Crystal	Symmetry	Case	Method	Remark	Result
amorphous InGaZnO4 with 6.9 OH per nm²	-	band of the bend of OH bonded to two Zn (the higher in wavenumber of 2 such; one mode per cell) at the reacting site before the step O-H* + O-ZnEt* → (O)2Zn* + C2H6 (earlier: ZnEt2 binds at O-H and loses Et as C2H6), 1.2 nm² cell	GGA-PBEsol	not checked against measurements; one small patch, and a learned potential made the glass	infrared band strength per cell for out-of-plane polarisation 0.2 km/mol
Cu diffusion along the Σ5(210)[001] STGB in fcc Rh	-	-	GGA-PBEsol	the same calculation in r2SCAN missed its lab check	excess energy of Cu on a substitutional site over the most favorable Cu configuration there 0.00 eV; excess energy of the Cu_Rh–V_Rh defect complex over the most favorable Cu state there 1.22 eV; interstitial or interstitialcy Cu defect energy, with the most stable Cu state there as zero 0.33 eV
Mo(CH2CHCH2)Cp(CO)2 adsorbed on Mo(110) precovered with 9.1 NH per nm²	-	cell cross-section 1.75 nm^2	optB88-vdW//rev-vdW-DF2	the same calculation in rev-vdW-DF2 missed its lab check on clean surfaces; it may split as it lands; the layer has a lower arrangement that the search missed	ΔE_ads relative to the clean surface (positive = weaker adsorption) 2.16 eV
atomic H on the Si-terminated ZrSi2(021) surface	-	axes c < a < b, 1.6 H atoms/nm², most stable site	BEEF-vdW on rescaled rev-vdW-DF2 geometries	the same calculation in rev-vdW-DF2 missed its lab check on pure metals	adsorption energy of H relative to ½ H2(g) (negative = exothermic) -0.40 eV
an interstitial O2 molecule in amorphous In-Ga-Zn oxide (In:Ga:Zn = 1:4:1)	-	-	HSE06 (relaxed in HSE06)	a learned potential made the glass; not checked against measurements, and a related check on crystals missed	σ(U) over sites next to voids 0.46 eV
Ge(110) slab with H atoms on the remaining surface sites	-	band of the Ge-H stretch of GeH bonded to three Ge (one mode per cell) beside the reacting site before the step SiH3CH3(g) → SiH2CH3* + H* (at two bonded surface atoms (bare Ge and bare Ge)), supercell cross-section 1.4 nm²	rev-vdW-DF2	not checked against measurements	infrared band strength per cell for out-of-plane polarisation 15 km/mol
GaN(0001), with three Cl for every four top Ga atoms	-	one impact of a neutral 25 eV Ar atom, incident along the normal, aimed at a point 0.1 Å from the middle of the widest gap between the top atoms, on a line that passes 0.89 Å from Ga 0.1 Å below the top and 0.96 Å from N 0.7 Å below the top, slab at 0 K, at the moment of the greatest force on the projectile	RPBE on r2SCAN geometries	not checked against measurements; one trajectory, not a mean	E_pot relative to the resting slab plus the isolated projectile 13.52 eV
clean (-111) face of HfO2 in the monoclinic phase	-	I atom (bonded to Hf of the surface; accepting an H bond from O) of reacted HI (split into I (on Hf) and H (on O)), θ = 0.76 nm⁻²	PBEsol ΔSCF on r2SCAN+rVV10 geometries	not checked against measurements; other products may be lower	I 3d5/2 core-level shift (CLS) from the line of I bound to H in gas-phase HI -3.33 eV
C	Fd-3m	vanadium (V, which isn't a vacancy) on C's site, charge 0, spin 1/2, about D2d symmetry, nucleus: C with 4 C at 1.51 to 1.56 Å, 2.56 Å from the atom with the most spin, mean of 4 alike	HSE06	-	¹³C hyperfine A-tensor eigenvalue closest to zero -0.02 MHz; ¹³C hyperfine tensor eigenvalue with the second-largest absolute value -0.49 MHz; ¹³C hyperfine tensor eigenvalue with the largest absolute value 2.76 MHz; core-polarization contribution to the ¹³C isotropic hyperfine coupling constant -0.04 MHz
amorphous In-Ga oxide (In:Ga = 1:5)	-	O atom (of a hydroxyl; neighbours Ga at 2.00 Å (which has 5 O), In at 2.23 Å (6 O), Ga at 2.26 Å (6 O); H at 0.981 Å; 0.98 Å from the defect) at interstitial H (charge +1; as a hydroxyl; nearest metals Ga at 2.4 Å, Ga at 2.6 Å, Ga at 2.7 Å, In at 2.8 Å and In at 2.9 Å)	LAK ΔSCF on r2SCAN geometries	a learned potential made the glass; without the cell's charged background, about 0.2 eV higher per unit of positive charge	ΔBE(O 1s) relative to the O mean in the defect-free film 1.28 eV
amorphous SiO2 with a surface OH density of 4.1 nm⁻²	-	band of the C-C stretch of CH bonded to two C (mixed with the bend of CH bonded to two C; the highest in wavenumber of 4 such; 2 modes per cell) at the reacting site after the step O-H* + SiPh(OMe)3 → O-SiPh(OMe)2* + MeOH, supercell cross-section 1.5 nm²	r2SCAN+rVV10	one small patch, and a learned potential made the glass; the product may have lower forms	weight of the assigned motion in the band 68 %
gas-phase bond fission of CHF2CF2CHF2 yielding CHF2CF2CHF + F	-	parent molecule: 1,1,2,2,3,3-hexafluoropropane	CCSD(T)//ωB97X-D3(BJ)	not checked against measurements	ΔE_diss(0 K) 5.02 eV
the reaction CH2C(CH2)NCCH2* → CH2CNCCH2* + CH2* on Co/Si-terminated CoSi2(110)	-	-	optB88-vdW//rev-vdW-DF2	the same calculation in rev-vdW-DF2 missed its lab check	transition-state energy relative to the adsorbed reactant 1.43 eV
beta-silicon nitride	-	Si_N-Si_N, most stable configuration of each charge state	DD-r2SCAN	not checked against measurements	lowest eigenvalue of the elastic dipole tensor in charge state 0 (positive for lattice expansion) 24.8 eV; second-largest principal component of the elastic dipole tensor for charge state 0 (positive if the defect expands the lattice) 66.4 eV; largest eigenvalue of the defect force-dipole tensor at charge 0 (positive when the defect expands the lattice) 66.4 eV
GaAs (F-43m) with Zr on 3.12% of the Ga sites (6.9×10²⁰ cm⁻³)	-	periodic array of neutral dopants, at the undoped r2SCAN lattice, no spin-orbit coupling	r²SCAN	not checked against measurements	band centre of the lowest spin-majority Zr d band within the conduction band, measured from the valence band maximum 1.24 eV; onset of the lowest majority-spin Zr d-derived states in the conduction band above the VBM 1.14 eV; upper band edge of the lowest majority-channel Zr d state in the conduction band relative to the VBM 1.36 eV; electron occupancy of the lowest spin-up (majority) Zr d level in the conduction band 50 %; localisation on the Zr atom of the lowest majority-spin Zr d band in the conduction band 67 %
vitreous GeSe	-	reaction Ge-Ge + CH3OH → Ge-OCH3 + H-Ge of one molecule with one Ge-Ge bond, at one 2.55 Å bond picked for a low transition state, with the attacked Ge bonded to 1 Se and 3 Ge, and the leaving Ge to 3 Se and 1 Ge at angles of 110°, 110° and 127° to the bond, in the product	r2SCAN+rVV10	a learned potential made the glass; other bonds change too	Bader atomic charge Q of the attacked germanium centre 0.73 e; net Bader charge on the departing Ge 1.16 e; net Bader charge on the reacting molecule's O -1.17 e; AIM charge on the hydrogen atom being transferred -0.28 e
Si–O bond scission in SiF3-OSi(OH)3, a molecular model of SiO2, via acidic hydrolysis with H3O⁺ in water	-	2 additional explicit water molecules, 1 M etchant, associative pathway, not the lowest path found	ωB97M-V/C-PCM//B3LYP-D4	this method missed its lab check; probably too high, as the hydronium must stay beside the bond	activation free energy at 25 °C (largest rise from the reactants or any earlier minimum) 83.3 kJ/mol
niobium phosphide	I41md	free-standing 0.66 nm thick (112) film, 6 atomic planes, asymmetric terminations, Nb-terminated upper surface with an ordered array of 3.4 F adatoms per nm², 300 K, current parallel to [11-1]	PBEsol on rescaled r2SCAN geometries	not checked against measurements; functionals differ widely on its moments	Sharvin conductance per width GSh/W at a Fermi-level offset of -0.2 eV 1.87 G₀/nm; Sharvin conductance per width GSh/W at a Fermi-level offset of -0.1 eV 1.94 G₀/nm; Sharvin conductance per width GSh/W at a Fermi-level offset of +0.1 eV 2.72 G₀/nm; Sharvin conductance per width GSh/W at a Fermi-level offset of +0.2 eV 1.92 G₀/nm
zinc-blende InP	F-43m	C on P's site next to Sn on In's site, charge 0, atom: In with 1 C at 2.27 Å and 3 P at 2.59 to 2.60 Å, 2.3 Å from the defect	r²SCAN	-	ground-state Bader charge of In 0.90 e; In Bader charge variation ΔQ with respect to the perfect lattice 0.08 e
dangling bond of N3≡Ga• type near the SiO2 interface with both polar faces of GaN	-	0.7 Å into the GaN from interface 1, the Ga face, (0001), of GaN against SiO2, total charge 0, reaction: among the atoms of Ga-H + H′2, a step that breaks Ga-O, Ga-H and H-H and forms Ga-H and H-H	HISS	one path at one site in one model; a more direct path may be much lower; not checked against measurements	forward barrier height 0.95 eV
magnesia	Fm-3m	H_i-Al_Mg, charge 0, Cs symmetry, local vibrational mode: the 2nd highest of 4	HSE06 at r2SCAN's lattice	-	harmonic vibrational frequency (78-site supercell, single k-point) 1713 1/cm
the aqueous cleavage of the Si-N bond of Si(NH2)2(OH)-NH2 (a cluster model of silicon nitride) by two HF	-	3 further explicit waters, etchant at 1 mol/L, its parts already together, associative path	r2SCAN-D4/SMD//B3LYP-D4	this method missed its lab check	product-complex free energy at 25 °C, referenced to the free reactants -132.1 kJ/mol
SiO2/4H-SiC(1-100)	-	C atom (bonded to 1 H at 1.10 Å and 3 Si at 1.86 to 1.87 Å; bonded to the added H; 1.1 Å into the 4H-SiC from the interface) at interstitial H (charge 0; spin moment 1 μB; 0.1 Å into the 4H-SiC from the interface) in a stack	HSE06	one small model of the interface	ground-state IAO charge of C -1.00 e
amorphous 1:1:4 indium-gallium-zinc oxide	-	O atom (bonded to 1 In and 3 Zn; 2.98 Å from the defect) at an O vacancy (charge 0; the missing O was bonded to 1 In and 3 Zn; nearest metals Zn at 1.5 Å, Zn at 1.6 Å, Zn at 1.6 Å, In at 2.4 Å and Zn at 3.6 Å)	r²SCAN	not checked against measurements; a learned potential made the glass; with the core hole its sign may differ	initial-state oxygen 1s core-electron binding energy minus its mean value in the film without defects 0.10 eV; initial-state chemical shift of the O 1s XPS binding energy from the same atom's defect-free value -0.09 eV